Relaxed structures from a DFT study of Zn on Al's site at the Al core of the 30° Shockley partial in AlAs (F-43m)

They can include metastable forms and reference structures, such as a clean host or a free molecule. Learned potentials proposed many of the starting structures, and made any amorphous part.

The defect in the dipole's cell (Al287As288Zn, net moment 1 μB), relaxed in r2SCAN:
576
Lattice="21.4726 -19.6914 0.9582 20.3661 19.6914 -0.876 0 0 16.0645" pbc="T T T"
As 12.513 9.414 -0.376
Al 14.85 10.225 -0.256
Al 28.773 10.25 -0.309
As 17.217 6.141 -0.205
As 24.189 6.135 -0.168
Al 19.54 6.953 -0.17
Al 26.498 6.959 -0.225
As 19.516 9.412 -0.188
As 26.468 9.411 -0.231
Al 21.836 10.23 -0.181
As 14.875 12.691 -0.235
Al 17.209 13.508 -0.16
Al 24.158 13.512 -0.177
As 21.948 2.857 -0.085
Al 17.278 3.683 -0.136
Al 24.254 3.679 -0.108
As 21.841 12.688 -0.15
As 17.271 15.97 -0.075
As 24.191 15.969 -0.103
Al 15.19 0.404 0.038
Al 22.076 0.402 0.043
Al 19.609 16.804 -0.049
As 12.932 -0.438 0.092
Al 26.916 -2.868 0.239
Al 12.98 -2.895 0.269
As 29.344 -6.958 0.387
As 31.697 -3.601 0.382
Al 10.74 -6.253 0.465
Al 31.67 -6.092 0.478
As 10.739 -3.844 0.473
As 8.406 -7.003 0.597
Al 6.133 -2.873 0.718
Al 34.068 -2.86 0.783
As 6.209 -0.408 0.877
Al 3.956 0.429 0.95
As 34.323 -0.428 1.101
As 41.267 -0.423 1.061
Al 38.973 0.412 1.116
As 4.239 2.882 1.202
Al 6.604 3.672 1.275
Al 34.571 3.785 1.438
As 6.656 6.139 1.373
As 34.603 6.223 1.494
Al 9.003 6.923 1.55
Zn 32.269 0.662 1.555
As 32.282 3.035 1.646
Al 11.346 10.254 1.609
As 11.431 2.809 1.663
As 13.705 6.132 1.708
Al 29.959 7.012 1.663
As 29.943 9.454 1.681
Al 13.75 3.667 1.782
Al 27.709 3.7 1.826
As 20.707 6.134 1.846
As 27.664 6.155 1.779
Al 16.034 6.949 1.789
Al 23.022 6.952 1.837
As 16.022 9.412 1.764
As 22.993 9.407 1.823
Al 18.35 10.227 1.818
Al 25.307 10.225 1.784
As 18.366 12.688 1.848
As 25.301 12.677 1.815
As 18.458 2.861 1.893
As 25.418 2.858 1.906
Al 20.772 3.678 1.909
Al 20.691 13.51 1.868
As 20.744 15.97 1.95
Al 23.069 16.807 1.929
As 9.536 -0.597 1.995
Al 25.576 0.403 2.03
As 16.303 -0.414 2.09
As 23.271 -0.421 2.054
As 30.205 -0.406 2.061
Al 11.714 0.377 2.058
Al 18.602 0.408 2.051
As 18.763 -16.816 2.191
Al 21.082 -15.986 2.159
As 21.147 -13.525 2.24
Al 21.144 -6.145 2.249
As 21.086 -3.689 2.181
Al 16.427 -2.869 2.203
Al 23.401 -2.876 2.19
Al 16.545 -12.672 2.293
Al 23.473 -12.708 2.251
As 16.54 -10.222 2.323
As 23.495 -10.245 2.28
Al 18.853 -9.412 2.28
Al 25.823 -9.435 2.326
As 18.828 -6.957 2.263
As 25.816 -6.971 2.3
Al 14.178 -6.152 2.341
As 14.129 -3.697 2.289
As 28.113 -3.691 2.282
Al 30.436 -2.836 2.327
Al 28.144 -6.154 2.37
Al 9.556 -2.959 2.449
As 30.496 -10.286 2.469
Al 11.896 -9.438 2.455
As 11.879 -6.995 2.485
As 32.837 -6.954 2.517
Al 7.242 -6.194 2.618
Al 35.18 -6.171 2.722
As 7.253 -3.754 2.685
As 35.231 -3.704 2.802
Al 37.585 -2.889 2.895
Al 7.516 0.399 2.855
As 2.846 -0.42 2.964
Al 0.558 0.418 3.018
As 37.773 -0.425 3.099
Al 35.492 0.441 3.105
As 7.801 2.834 3.286
As 35.675 2.89 3.415
Al 33.44 7.002 3.524
Al 10.176 3.58 3.599
Al 31.105 3.802 3.636
As 10.18 6.07 3.59
As 12.513 9.411 3.641
As 31.115 6.234 3.667
Al 12.508 6.931 3.692
Al 28.779 10.252 3.7
As 14.946 2.851 3.828
As 28.856 2.889 3.847
As 17.212 6.132 3.812
As 24.19 6.138 3.844
Al 19.536 6.948 3.847
Al 26.497 6.967 3.789
As 19.515 9.408 3.828
As 26.471 9.419 3.783
Al 14.846 10.227 3.761
Al 21.836 10.227 3.835
As 14.868 12.697 3.783
Al 24.164 13.511 3.838
As 21.947 2.858 3.926
Al 17.272 3.672 3.883
Al 24.25 3.682 3.903
As 21.846 12.687 3.866
Al 17.203 13.507 3.856
As 17.258 15.971 3.941
As 24.21 15.973 3.915
Al 22.093 0.403 4.042
Al 28.994 0.44 3.993
Al 19.593 16.803 3.966
As 19.797 -0.419 4.053
As 26.717 -0.424 4.076
Al 15.095 0.4 4.077
As 22.223 -16.811 4.162
Al 17.623 -15.98 4.212
Al 24.558 -15.986 4.173
As 17.608 -3.695 4.206
As 24.583 -3.696 4.22
Al 19.912 -2.874 4.179
As 12.777 -0.43 4.171
As 17.675 -13.52 4.289
As 24.628 -13.525 4.262
Al 19.993 -12.7 4.255
Al 26.965 -12.717 4.328
As 20.006 -10.24 4.285
As 26.994 -10.249 4.348
Al 15.377 -9.422 4.342
Al 22.327 -9.426 4.285
As 15.354 -6.972 4.331
As 22.311 -6.966 4.266
Al 24.635 -6.156 4.293
Al 17.662 -6.149 4.272
Al 12.957 -2.881 4.296
Al 26.905 -2.879 4.255
As 13.07 -10.252 4.432
As 29.338 -6.961 4.405
As 31.683 -3.62 4.403
Al 29.33 -9.44 4.453
Al 10.702 -6.158 4.493
Al 31.668 -6.112 4.498
As 10.659 -3.691 4.513
As 8.4 -6.994 4.61
Al 6.167 -2.896 4.73
Al 34.044 -2.888 4.803
As 6.365 -0.431 4.874
Al 4.057 0.415 4.962
As 34.304 -0.416 5.121
As 41.202 -0.422 5.076
Al 38.91 0.419 5.133
As 4.256 2.874 5.216
Al 6.61 3.679 5.28
As 6.659 6.144 5.384
Al 34.595 3.766 5.459
As 34.59 6.205 5.519
Al 32.236 0.668 5.615
Al 9.004 6.927 5.562
Al 11.347 10.253 5.627
As 11.393 2.781 5.696
As 32.262 3.047 5.663
As 13.694 6.114 5.727
Al 29.946 7.019 5.685
As 29.939 9.457 5.694
Al 13.736 3.644 5.804
Al 27.688 3.708 5.849
As 27.654 6.159 5.795
Al 16.028 6.939 5.805
As 16.018 9.404 5.777
As 22.993 9.404 5.84
Al 18.347 10.222 5.832
Al 25.307 10.219 5.802
As 25.297 12.671 5.835
As 18.467 2.86 5.906
As 25.403 2.86 5.921
Al 20.779 3.677 5.925
As 20.71 6.133 5.861
Al 23.025 6.949 5.853
As 18.365 12.684 5.86
Al 20.69 13.507 5.88
Al 23.062 16.808 5.936
Al 18.633 0.407 6.042
As 20.74 15.968 5.956
As 16.343 -0.424 6.054
As 23.237 -0.427 6.073
As 30.163 -0.419 6.062
Al 25.527 0.405 6.054
As 18.746 -16.813 6.21
Al 21.07 -15.984 6.177
As 21.08 -3.694 6.201
Al 16.444 -2.879 6.206
Al 23.393 -2.881 6.208
Al 11.654 0.373 6.236
As 21.14 -13.523 6.257
Al 16.538 -12.683 6.313
Al 23.466 -12.703 6.269
As 16.533 -10.232 6.344
As 23.492 -10.242 6.297
Al 18.849 -9.419 6.298
Al 25.821 -9.433 6.346
As 18.824 -6.964 6.283
As 25.816 -6.968 6.318
Al 14.191 -6.171 6.344
Al 21.139 -6.151 6.268
As 14.15 -3.718 6.277
As 28.11 -3.683 6.304
Al 11.9 -9.459 6.445
As 11.893 -7.022 6.445
Al 28.145 -6.153 6.391
Al 30.446 -2.874 6.366
As 30.496 -10.284 6.484
As 32.836 -6.956 6.538
Al 7.241 -6.214 6.641
Al 9.545 -3.017 6.624
Al 35.175 -6.158 6.741
As 7.235 -3.771 6.726
As 35.215 -3.684 6.831
Al 37.575 -2.886 6.913
As 2.839 -0.416 6.932
Al 0.55 0.421 6.996
Al 7.359 0.43 6.977
As 37.725 -0.42 7.123
As 9.539 -0.611 7.245
Al 35.435 0.448 7.235
As 7.778 2.854 7.308
As 35.658 2.896 7.459
Al 10.168 3.597 7.631
As 10.173 6.081 7.607
Al 33.431 7.007 7.552
Al 31.084 3.796 7.711
As 31.107 6.231 7.675
Al 12.507 6.933 7.709
As 12.513 9.412 7.657
Al 28.772 10.239 7.719
As 14.969 2.855 7.84
As 17.219 6.138 7.826
Al 26.494 6.957 7.815
As 19.515 9.409 7.844
As 26.466 9.409 7.803
Al 14.848 10.227 7.772
As 14.873 12.696 7.791
As 21.947 2.855 7.948
As 28.834 2.889 7.857
Al 17.287 3.682 7.895
Al 24.252 3.679 7.931
As 24.187 6.134 7.865
Al 19.542 6.951 7.862
Al 21.836 10.225 7.851
As 21.837 12.683 7.882
Al 17.208 13.508 7.868
Al 24.153 13.502 7.855
As 17.267 15.97 7.948
As 24.173 15.959 7.929
Al 28.956 0.445 8.028
Al 19.602 16.805 7.978
As 12.994 -0.465 8.129
As 19.777 -0.418 8.08
As 26.687 -0.424 8.07
Al 15.24 0.41 8.062
Al 22.079 0.4 8.072
As 22.223 -16.811 8.171
Al 17.611 -15.981 8.237
Al 24.559 -15.985 8.183
As 17.601 -3.693 8.226
As 24.577 -3.698 8.236
Al 19.907 -2.873 8.198
As 17.669 -13.522 8.309
As 24.627 -13.524 8.273
Al 19.988 -12.702 8.274
Al 26.966 -12.722 8.345
As 20.004 -10.243 8.303
Al 22.325 -9.428 8.303
As 22.309 -6.968 8.283
Al 24.632 -6.157 8.312
Al 17.657 -6.149 8.291
Al 13.019 -2.927 8.301
Al 26.896 -2.876 8.279
As 26.994 -10.253 8.365
Al 15.37 -9.424 8.362
As 15.347 -6.971 8.353
As 29.338 -6.961 8.423
As 31.69 -3.618 8.434
As 13.057 -10.239 8.452
Al 29.329 -9.44 8.47
Al 10.75 -6.308 8.492
Al 31.668 -6.108 8.518
As 10.782 -3.899 8.497
As 8.406 -7.014 8.626
Al 6.11 -2.9 8.748
Al 34.045 -2.824 8.843
As 6.151 -0.429 8.905
Al 3.911 0.441 8.989
As 41.238 -0.421 9.076
Al 38.944 0.415 9.128
As 34.18 -0.366 9.196
As 4.236 2.886 9.236
Al 6.603 3.676 9.313
As 6.655 6.141 9.408
Al 34.541 3.76 9.501
As 34.587 6.203 9.54
Al 9.001 6.928 9.585
Al 11.347 10.255 9.644
As 11.443 2.815 9.69
As 32.233 3.025 9.676
As 13.709 6.135 9.74
Al 29.949 7.02 9.704
As 29.94 9.459 9.712
As 9.599 -0.618 9.795
Al 13.766 3.673 9.814
As 27.661 6.149 9.816
Al 16.039 6.951 9.82
As 16.023 9.413 9.792
Al 18.351 10.228 9.848
Al 25.309 10.225 9.82
As 25.303 12.679 9.848
As 18.465 2.862 9.926
As 25.417 2.859 9.946
Al 20.779 3.678 9.945
Al 27.712 3.693 9.895
As 20.711 6.135 9.879
Al 23.026 6.951 9.873
As 22.995 9.408 9.857
As 18.365 12.689 9.877
Al 20.689 13.509 9.899
As 30.073 -0.435 10.01
As 20.737 15.97 9.977
Al 23.059 16.805 9.962
As 16.331 -0.417 10.116
As 23.251 -0.424 10.093
Al 11.796 0.395 10.061
Al 18.626 0.409 10.085
Al 25.547 0.404 10.081
As 18.75 -16.816 10.222
Al 21.071 -15.985 10.191
As 21.081 -3.693 10.218
Al 16.447 -2.874 10.235
Al 23.395 -2.879 10.228
As 21.141 -13.525 10.272
Al 16.531 -12.684 10.333
Al 23.467 -12.708 10.286
As 23.49 -10.247 10.314
Al 18.847 -9.419 10.315
As 18.825 -6.964 10.299
As 25.809 -6.974 10.334
Al 21.14 -6.15 10.285
As 14.153 -3.713 10.323
As 28.093 -3.698 10.321
Al 32.204 0.674 10.346
As 16.533 -10.232 10.36
Al 25.818 -9.436 10.362
Al 14.189 -6.168 10.372
Al 28.137 -6.159 10.408
Al 9.576 -3.02 10.43
Al 30.412 -2.846 10.366
As 30.496 -10.283 10.502
Al 11.901 -9.456 10.49
As 11.893 -7.018 10.514
As 32.84 -6.954 10.554
Al 7.247 -6.199 10.648
Al 35.183 -6.164 10.749
As 7.258 -3.751 10.707
As 35.239 -3.698 10.827
Al 7.502 0.399 10.802
Al 37.594 -2.887 10.924
As 2.817 -0.422 10.991
Al 0.537 0.422 11.037
As 37.805 -0.43 11.118
Al 35.511 0.384 11.195
As 7.825 2.817 11.305
As 35.664 2.86 11.458
Al 10.198 3.588 11.638
As 10.183 6.075 11.618
Al 33.434 7.007 11.571
Al 31.143 3.832 11.727
As 31.106 6.262 11.701
Al 12.512 6.935 11.726
As 12.515 9.413 11.674
Al 28.779 10.257 11.736
As 17.216 6.137 11.844
Al 26.501 6.964 11.83
As 26.473 9.419 11.818
Al 14.849 10.227 11.789
As 14.872 12.693 11.807
As 14.955 2.858 11.86
As 28.892 2.862 11.882
Al 17.28 3.678 11.915
Al 24.257 3.681 11.948
As 24.193 6.137 11.881
Al 19.54 6.952 11.879
As 19.517 9.412 11.86
Al 21.838 10.231 11.868
As 21.847 12.691 11.897
Al 17.206 13.507 11.888
Al 24.166 13.515 11.871
As 24.214 15.977 11.941
As 21.952 2.859 11.965
As 17.264 15.969 11.971
Al 19.596 16.803 11.999
As 19.799 -0.417 12.099
As 26.7 -0.423 12.112
Al 15.118 0.407 12.088
Al 22.097 0.404 12.092
Al 28.999 0.388 12.062
As 22.219 -16.809 12.189
Al 17.602 -15.988 12.247
Al 24.555 -15.984 12.208
As 17.609 -3.693 12.246
Al 19.914 -2.872 12.217
As 12.81 -0.433 12.16
As 17.671 -13.525 12.324
As 24.627 -13.523 12.294
Al 19.987 -12.703 12.289
As 20.003 -10.242 12.32
Al 22.324 -9.427 12.319
As 22.308 -6.967 12.301
Al 24.632 -6.157 12.329
Al 17.663 -6.148 12.309
As 24.577 -3.698 12.256
Al 12.966 -2.888 12.313
Al 26.896 -2.874 12.298
Al 26.965 -12.716 12.365
As 26.997 -10.247 12.381
Al 15.378 -9.42 12.38
As 15.356 -6.97 12.372
As 29.346 -6.953 12.437
As 31.706 -3.593 12.428
As 13.071 -10.246 12.474
Al 29.332 -9.433 12.487
Al 10.706 -6.162 12.505
Al 31.674 -6.087 12.527
As 10.67 -3.697 12.506
As 8.401 -6.988 12.643
Al 6.172 -2.887 12.761
Al 34.088 -2.858 12.842
As 6.379 -0.423 12.857
Al 32.291 0.672 12.947
Al 4.063 0.413 12.966
As 41.226 -0.424 13.107
As 34.436 -0.445 13.239
Al 38.942 0.418 13.157
As 4.261 2.871 13.241
Al 6.622 3.66 13.314
As 6.665 6.131 13.411
Al 34.575 3.763 13.496
As 34.6 6.208 13.555
Al 9.007 6.924 13.596
As 11.417 2.806 13.718
As 32.288 3.006 13.703
Al 29.949 7.03 13.723
As 29.939 9.469 13.732
Al 11.346 10.259 13.658
Al 13.746 3.66 13.837
As 13.703 6.126 13.759
As 27.664 6.148 13.829
Al 16.033 6.948 13.837
As 16.022 9.411 13.809
Al 25.309 10.226 13.835
As 18.464 2.863 13.941
Al 27.723 3.688 13.878
As 20.711 6.136 13.894
Al 23.026 6.952 13.887
As 22.995 9.408 13.872
Al 18.35 10.227 13.865
As 18.368 12.689 13.894
As 25.301 12.678 13.867
Al 20.693 13.512 13.913
As 25.423 2.86 13.96
Al 20.778 3.679 13.959
As 20.747 15.973 13.99
Al 23.072 16.811 13.969
As 16.323 -0.416 14.093
As 23.254 -0.422 14.121
As 30.3 -0.356 14.062
Al 18.618 0.409 14.08
Al 25.554 0.404 14.107
As 18.75 -16.812 14.236
Al 21.07 -15.982 14.207
As 21.081 -3.69 14.239
Al 16.431 -2.871 14.24
Al 23.396 -2.876 14.246
Al 11.647 0.381 14.178
As 21.144 -13.522 14.288
Al 16.54 -12.678 14.347
Al 23.468 -12.7 14.302
As 23.495 -10.239 14.329
Al 18.85 -9.414 14.333
As 18.825 -6.959 14.32
As 25.823 -6.962 14.349
Al 21.14 -6.147 14.303
As 14.135 -3.703 14.317
As 28.13 -3.67 14.329
As 16.537 -10.226 14.38
Al 25.825 -9.427 14.378
Al 14.183 -6.156 14.378
Al 28.153 -6.138 14.42
Al 30.457 -2.798 14.369
As 30.498 -10.285 14.515
Al 11.895 -9.437 14.481
As 11.882 -6.996 14.482
As 32.837 -6.95 14.566
Al 9.554 -2.966 14.604
Al 7.244 -6.195 14.676
Al 35.184 -6.175 14.77
As 7.247 -3.755 14.753
As 35.242 -3.717 14.854
Al 37.591 -2.886 14.948
As 9.591 -0.587 14.973
As 2.864 -0.414 14.957
Al 0.57 0.419 15.03
Al 7.427 0.412 14.973
As 37.82 -0.429 15.162
Al 35.546 0.433 15.247
As 7.788 2.846 15.34
As 35.684 2.892 15.479
As 10.177 6.076 15.638
Al 33.434 7.023 15.575
Al 10.173 3.587 15.66
Al 31.136 3.787 15.721
As 31.119 6.229 15.703
Al 12.507 6.935 15.741
As 14.963 2.856 15.875
As 28.877 2.883 15.894
As 19.77 -0.414 16.116
As 26.771 -0.413 16.11
Al 29.078 0.434 16.055
As 22.228 -16.811 16.2
Al 24.565 -15.989 16.213
Al 19.901 -2.869 16.232
Al 17.622 -15.978 16.267
As 17.681 -13.518 16.339
As 24.632 -13.526 16.303
Al 19.996 -12.698 16.305
As 20.011 -10.238 16.335
Al 22.331 -9.422 16.335
As 22.317 -6.963 16.315
Al 24.64 -6.15 16.342
Al 17.653 -6.141 16.324
As 17.591 -3.685 16.261
As 24.592 -3.69 16.268
Al 26.971 -12.726 16.373
As 26.999 -10.255 16.394
Al 15.369 -9.41 16.394
As 15.341 -6.957 16.387
As 13.055 -10.221 16.484
Al 29.332 -9.438 16.5
